3-atom tungsten cluster on the (110) surface of tantalum, lowest form found, unreacted with the surface by RPBE (remark: the same calculation in r2SCAN+rVV10 missed its lab check) => −E$_{form}$ per atom of the adsorbed cluster, relative to isolated adatoms (positive = stable) 0.39 eV, dissociation energy for loss of one atom as an isolated adatom 0.73 eV, E/atom above the bulk metal 1.18 eV, average energy per atom needed to remove all atoms of the cluster from the surface to vacuum as free atoms 6.47 eV
Cu at the Rh/TaN coincidence phase boundary, (111) plane of Rh against the Ta-terminated (0001) plane of WC-type TaN, substituting for Rh 3.3 Å from the interface plane, one solute atom per 1.00 nm², matched at 16:13 surface cells, rotated by 13.9°, TaN strained by 1.5% and 1.5% by r2SCAN (remark: not checked against measurements; an idealized interface, with no sites tried inside the TaN) => ΔE$_{seg}$ (bulk Rh substitutional reference, negative = exothermic segregation) -0.13 eV
K + Bi system (two neutral atoms in free space), lowest electronic state found, spin-unrestricted by scalar-relativistic ωB97M-V (remark: unlike r2SCAN's) => number of excess majority-spin electrons at a distance of 0.9 Å 0.00
H_i in a-In-Ga-O (In:Ga = 1:1) by HSE06 (remark: a learned potential made the glass; the activation energy is too high, to judge by measurements) => σ$_{Em}$,LR over samples, from the deepest site, q = +1 0.11 eV